m-HfO$_2$, W$_\text{i}$, charge +3, spin 1/2, about C1 symmetry, nucleus: Hf with 7 O at 2.04 to 2.25 Å, 3.86 Å from the atom with the most spin by DD-PBE0 on HSE06 geometries (remark: hardly checked against measurements for such a metal; the isotropic part lacks core polarization) => isotropic ¹⁷⁷Hf hyperfine coupling a 9.62 MHz, axial ¹⁷⁷Hf hyperfine coupling b (A∥ = a + 2b) 0.69 MHz